DFT results

OH-terminated amorphous HfO2 (6.7 OH nm⁻²), reaction O-[C4H12NSi]* + MoCl5 → O-MoCl4* + [C4H12NSi]Cl at a full inhibitor layer of bis(dimethylamino)dimethylsilane (bound by SiMe2(NMe2)2 + H* → SiC4H12N* + C2H7N; 1.7 per nm²), less one molecule per cell,, lateral cell area: 1.19 nm² by HSE06-D3(BJ)//r2SCAN+rVV10 (remark: not checked against measurements; one patch of a glass that a learned potential made) -> transition-state energy relative to the separated reactants -0.31 eV, reaction energy before product desorption, relative to the separated reactants -1.07 eV, net reaction energy with reactants and products at infinite separation -0.97 eV
clean TiN (100) facet, reaction Cu(dmap)2 → C10H23CuN2O2* + H* (by C-H scission, with the H going to the surface's N; Cu(dmap)2 = bis(1-dimethylamino-2-propoxo)copper), supercell area 1.78 nm², p_gas = 10 Pa by transition-state theory on r2SCAN+rVV10 (remark: this method missed its lab check on sticking probabilities; the adsorbed molecule has a nearly broken bond; with estimated vibrations) -> log₁₀ of the Arrhenius prefactor for the surface reaction starting from the adsorbed state, in s⁻¹, at 250 °C 13.0, lg(k/s⁻¹) for the reaction starting from the adsorbed state, 250 °C 0.2
(101) surface of α-cristobalite SiO2 with 4.9 single Si-OH groups per nm², reaction O-H* + HfCp(NMe2)3 → O-Hf(C5H5)(NMe2)2* + HNMe2 (HfCp(NMe2)3 = (cyclopentadienyl)tris(dimethylamido)hafnium), lateral cell area: 1.63 nm² by HSE06-D3(BJ)//r2SCAN+rVV10 (remark: r2SCAN+rVV10 missed its lab check on barriers; a lower path may exist) -> activation energy E_a referenced to the adsorbed state 0.11 eV, transition-state energy relative to the separated reactants -1.07 eV
bare Ru(0001) slab, reaction HfCp(NMe2)3 → Hf(C5H5)(NMe2)2* + NMe2* (HfCp(NMe2)3 = (cyclopentadienyl)tris(dimethylamido)hafnium) at a full inhibitor layer of butyl(dimethylamino)dimethylsilane (bound by SiMe2(nBu)(NMe2) → SiC8H20N* + ½ H2; 1.9 per nm²), lateral cell area: 1.57 nm² by optB88-vdW//r2SCAN+rVV10 (remark: not checked against measurements; a product has no bond to the surface, and might desorb; other bonds change too; the inhibitors move aside, over an unknown barrier) -> reaction energy before product desorption, relative to the separated reactants 0.23 eV
bare W(110) slab, reaction [C6H5N]H* + Hf(NEtMe)4 → [C6H5N]Hf(NEtMe)3* + HNEtMe (Hf(NEtMe)4 = tetrakis(ethylmethylamido)hafnium) at a full inhibitor layer of aniline (bound by aniline → C6H6N* + ½ H2; 2.7 per nm²), lateral cell area: 1.48 nm² by optB88-vdW//r2SCAN+rVV10 (remark: not checked against measurements) -> transition-state energy relative to the separated reactants -0.35 eV, activation energy E_a referenced to the adsorbed state 0.88 eV, reaction energy before product desorption, relative to the separated reactants -0.54 eV, net reaction energy with reactants and products at infinite separation -0.49 eV
Si0.5Ge0.5(100)-(2×1), with one H on each dimer atom, reaction MoO2Cl2 → MoO2Cl* + Cl* (opening one of the surface's Si-Ge bonds), 1.22 nm² cell, gas at 10 Pa by transition-state theory on optB88-vdW//r2SCAN+rVV10 (remark: r2SCAN+rVV10 missed its lab check on sticking probabilities; one random arrangement of the alloy; the product can fall back, so it assumes a further step that takes 1 s; with estimated vibrations) -> log10(net TOF / s⁻¹) at 150 °C, without competing reactions -12.0, log10(net TOF / s⁻¹) at 250 °C, without competing reactions -11.3, log10(net TOF / s⁻¹) at 350 °C, without competing reactions -11.6, log10(net TOF / s⁻¹) at 450 °C, without competing reactions -11.9
bare Cu(111) slab, (2,4-dimethylpentadienyl)(ethylcyclopentadienyl)ruthenium adsorbed on a full inhibitor layer of acetylacetone (enol) (bound by Hacac → C5H7O2* + ½ H2; 2.7 per nm²), lateral cell area: 1.48 nm² by rev-vdW-DF2//r2SCAN+rVV10 (remark: not checked against measurements) -> molecular adsorption energy, E(surface + molecule) − E(surface) − E(molecule) -0.56 eV